DFT results

With HSE06, we obtain for interstitial Ti in alpha-Al2O3 in R-3c (remark: a lower state may be missing; less sure for a partly filled d or f shell; the host's gap may be too narrow; this method missed its lab check) a transition level above valence band (+2/+1) of 5.65 eV, a transition level below conduction band (+2/+1) of 2.46 eV, a transition level above valence band (+1/0) of 7.01 eV and a transition level below conduction band (+1/0) of 1.10 eV. Calculations on the gas-phase reaction [Zn(Me-amd)2]2 → 2 Zn(Me-amd)2 (Me-amd: N,N'-dimethylacetamidinato) with a collision-limit estimate on ωB97M(2)//PBE0-D3(BJ) (remark: not checked against measurements) yield a log10 of an upper bound on the high-pressure rate constant in s⁻¹ (200 °C) of 6.5, a log10 of an upper bound on the high-pressure rate constant in s⁻¹ (300 °C) of 9.1 and a log10 of an upper bound on the high-pressure rate constant in s⁻¹ (400 °C) of 11.0. With ωB97M(2)//PBE0-D3(BJ), we obtain for the gas-phase reaction Ge(tBu)Cl3 → GeCl3 + tBu a bond dissociation enthalpy at 298 K of 319.5 kJ/mol. With rev-vdW-DF2, we obtain for W_Zr point defect in suspended monolayer 1T-ZrS2 (remark: a lower bound, as the guest's own compounds aren't counted; not checked against measurements) a formation energy when neutral (Zr-rich, with W from bcc W) of 4.19 eV and a formation energy when neutral (S-rich, with W from bcc W) of -0.50 eV.